{"compound": "the Wulff shape of tetragonal (P42/nmc) Hf0.5Zr0.5O2", "system": "indexed on the primitive cell, with water at a chemical potential of -1.5 eV from a free molecule's energy at 0 K, built from the faces (001), (100), (101), (110), (112)", "method": "r²SCAN+rVV10", "remark": "not checked against measurements", "area share of the (101) faces [%]": 56, "area share of the (001) faces [%]": 5, "area share of the (110) faces [%]": 14, "area share of the (100) faces [%]": 7, "area share of the (112) faces [%]": 17}